Calculated properties

When an H atom (neighbours Zn at 1.66 Å (which has 3 O), In at 1.87 Å (5 O), Zn at 1.97 Å (4 O); nearest O at 2.45 and 2.48 Å) at an O vacancy holding one H (charge -1; as H on metal; the missing O was bonded to 1 In, 1 Ga and 2 Zn; nearest metals Zn at 1.6 Å, Zn at 1.9 Å, Ga at 2.2 Å, In at 2.6 Å and Ga at 3.0 Å) in a-InGaZnO$_{4}$ (cooling rate 3 K/ps) is calculated with r²SCAN (remark: such values missed their lab check, which had only other elements; a learned potential made the glass; metals trap two of the electrons, and in HSE06 such forms are almost never as stable as charge +1), the NQCC C_Q for ²H is 0.039 MHz and the asymmetry parameter η of the electric field gradient tensor is 0.87.